Task: estimate the r2SCAN+rVV10 result for a free-standing (-111) slab of monoclinic (P21/c) ZrO2 with 6 cation layers (no surface passivation, In incorporated on Zr sites of the uppermost cation layer, 2 per 44 Å² cell along with 1 oxygen vacancy) (remark: not checked against measurements).
Answer: energy of solution per In ion, bixbyite In2O3 taken up, monoclinic ZrO2 given off 0.181 eV per In and ΔE_vac(doped) − ΔE_vac(undoped) with ΔE_vac taken as dopant-side face minus far face -0.49 eV